a free-standing (011) film of 8 cation layers cut from non-polar orthorhombic (Pbcn) Hf0.5Zr0.5O2, indexed on a 4.9 × 5.7 × 5.2 Å cell, Hf and Zr in alternate planes, with 3 H2O taken up on each face per 38 Å² cell by r²SCAN+rVV10 (remark: the same calculation in HSE06 missed its lab check; sensitive to the arrangement of H; the k-mesh can miss a band edge) => ionisation energy (from the bulk band edge, face with the higher vacuum level) 6.74 eV, ionisation energy (from the bulk band edge, face with the lower vacuum level) 6.50 eV